1. monoclinic ZrO2 in P21/c, Ga on Zr's site: HSE06 r_min(Ga–O), charge state q = +1 1.87 Å, distance of the Ga atom from the lattice site, charge +1 0.46 Å, r_min(Ga–O), charge state q = -1 1.93 Å, distance of the Ga atom from the lattice site, charge -1 0.17 Å
2. solid C8H22Cl2Ge3N2 (SMILES [CH3][Ge]([CH3])([CH3])[N]1CC[N]([Ge]([CH3])([CH3])[CH3])[Ge]1([Cl])[Cl]), molecular crystal, space group Pbcn, 4 formula units per primitive cell, hypothetical packing copied from the Si analogue: rev-vdW-DF2 mean distance between bonded germanium and chlorine atoms 2.193 Å, mean distance between bonded germanium and nitrogen atoms 1.843 Å, mean distance between bonded germanium and carbon atoms 1.957 Å, shortest Ge···H contact between neighbouring molecules 3.27 Å, shortest N···H contact between neighbouring molecules 2.73 Å, shortest Cl···H contact between neighbouring molecules 2.90 Å
3. electron-induced loss of a singly charged chlorine cation from gas-phase TaHCl leaving neutral TaH and 2 free electrons: PBE0-D3(BJ)//ωB97X-D3(BJ) (remark: not checked against measurements; includes a large, rough spin-orbit shift; a ground state's spin is unsure) E_th (thermochemical, 0 K) 18.00 eV
4. two-atom system of uncharged F and Sc in free space, zero of energy at infinitely separated atoms, lowest electronic state obtained: scalar-relativistic r²SCAN (remark: not checked against measurements) interatomic potential at 0.9 Å 47.33 eV, interatomic potential at 1 Å 28.21 eV, interatomic potential at 1.1 Å 15.59 eV, interatomic potential at 1.2 Å 7.061 eV, interatomic potential at 1.3 Å 1.381 eV, interatomic potential at 1.4 Å -2.233 eV